First-principles data

PBEsol on HSE06 geometries run on beta-silicon nitride, Mn at the Si position (Mn(Si)), charge -1, spin 2, about Cs symmetry, nucleus: N with 2 Si at 1.69 Å and 1 Mn at 1.89 Å, 1.89 Å from the atom with the most spin finished: isotropic ¹⁴N hyperfine coupling a = -0.61 MHz, axial ¹⁴N hyperfine coupling b (A∥ = a + 2b) = 1.02 MHz, quadrupole coupling eQVzz/h of ¹⁴N = -1.58 MHz, net spin on the atom (in its Voronoi cell) = 0.091 electrons
DD-PBE0 on HSE06 geometries run on wurtzite GaN (space group P63mc), F on N's site, charge +1, spin 1/2, about Cs symmetry, nucleus: N with 4 Ga at 1.90 to 1.98 Å, 3.29 Å from the atom with the most spin (remark: this charge is never the stable one) finished: isotropic ¹⁴N hyperfine coupling a = 5.49 MHz, axial ¹⁴N hyperfine coupling b (A∥ = a + 2b) = 0.63 MHz, quadrupole coupling eQVzz/h of ¹⁴N = 0.46 MHz, net spin on the atom (in its Voronoi cell) = 0.016 electrons